Calculated properties

[mBEEF] Sc4Co2NiZn (R-3m) (remark: doubtful: it includes the strain energy of another functional's geometry): ΔEf = -0.37 eV/atom
[MACE-MPA-0 (machine-learned potential)] BiSbSi₂O₇ (C2): ΔEf = -2.25 eV/atom
[SevenNet-l3i5 (machine-learned potential)] TaNb₆ (I4/mmm): ΔEf = 0.00 eV/atom
[HSE06] eta-UO₃: ΔEf = -3.24 eV/atom [measured: UO3 (phase not stated): formation enthalpy = -294 kcal/mol (298 K)]
[r2SCAN] SrIr₃Zn₂ (P6/mmm): ΔEf = -0.31 eV/atom
[RPA@r²SCAN] Al₃SiCP₂N (Pm): ΔEf = -0.65 eV/atom
[r2SCAN] AlBNAs (P3m1): ΔEf = -0.43 eV/atom
[r2SCAN] Ca₄RhGa₃ (Pmm2): ΔEf = -0.54 eV/atom
[PET-OMat-S (machine-learned potential)] MgIn₂SnN₄ (I4̄2m): ΔEf = -0.18 eV/atom
[MS-PBEl] LaCuO3 (Pm-3m): ΔEf = -1.96 eV/atom
[LDA] SnWSe4 (C2/m) (remark: doubtful: it includes the strain energy of another functional's geometry): ΔEf = -0.26 eV/atom
[SevenNet-l3i5+D3(BJ) (machine-learned potential)] NaScPb2O6 (R3): ΔEf = -1.72 eV/atom